{"compound": "O4SiTi", "space_group": "P-421m", "method": "r2SCAN+D3(BJ)-ATM", "reciprocal of the direction-averaged inverse hole effective mass [m0]": 1.831}
{"compound": "Ag3CsP2Rb2", "space_group": "R-3m", "method": "PBEsol", "remark": "doubtful", "reciprocal of the direction-averaged inverse hole effective mass [m0]": 0.590}